Computed values

At the r2SCAN+rVV10 with HSE06 band edges level, a Ta$_2$AlC(0001) (P6$_3$/mmc) contact on AlN(10$\bar{1}$0) (P6$_3$mc), coincidence cell 4 (remark: this method failed a lab check: a barrier's change between two metals on one substrate) shows an electron injection barrier of 2.45 eV and a hole injection barrier of 3.20 eV.

According to r2SCAN+rVV10 with HSE06 band edges, a MoP(10$\bar{1}$1) (P$\bar{6}$m2) contact on BN(0001) (P6$_3$/mmc) (remark: this method failed a lab check: a barrier's change between two metals on one substrate) has an electron injection barrier of 2.49 eV and a hole injection barrier of 3.02 eV.